[PET-OMat-S (machine-learned potential)] Al2PSb (P3m1), -1.5% uniaxial strain along [11-20]: volume = 25.0 Å³/atom
[PET-OMAD-S (machine-learned potential)] hexagonal SrZn₅ (P6/mmm): lowest optical phonon at the zone centre (negative if imaginary) = 62.11 cm⁻¹